Computed values

Compound, Symmetry, System, Method, V/N [Å³ per atom]
orthorhombic Au2 Mo1 Ta3, Amm2, -, PET-OMat-S (machine-learned potential), 17.4
orthorhombic Ge1 N4 Pb1 Si1, Imma, -, DFT (r2SCAN), 11.0
HfTiC2, Pmmn, -, r²SCAN+SOC, 11.3
In4P2AsSb, P3m1, -3% biaxial strain in the (0001) plane, DFT (r2SCAN), 27.4
IrPt2, Immm, -, optB86b-vdW, 15.1
tetragonal ordered Mg0.6Zn0.4Te, I-4m2, [001] axis strained uniaxially by +1.5%, DFT (PBEsol), 31.2
tetragonal Pb1 Te1 Zr1, P4/nmm, -, MS0, 25.3
MgZn2STe2, Imm2, -, DFT (r2SCAN), 26.7
monoclinic Cs1 I2, C2/m, "biaxial ε_∥ = -1%, (100) plane", DFT (r2SCAN), 55.0
Ca2PdAu, Immm, -, hybrid DFT (HSE06), 23.3
rhombohedral In1 La1 Te2, R3m, -, DFT (r2SCAN), 38.2
HfZr5N2, C2, -, DFT (PBEsol), 17.6
monoclinic Cd2 Pb1 Se4 Zn1, Pm, "biaxial ε_∥ = +2.4%, (001) plane", DFT (PBEsol), 28.5
rhombohedral S6 Sn2 V1, R-3, -, rVV10, 21.8
monoclinic Ca1 Li2 Te4 Th1, P2/m, -, CAM-B3LYP, 31.1
trigonal Ca1 Cu2 Sc1 Sn2, P-3m1, -, DFT (PBEsol), 20.5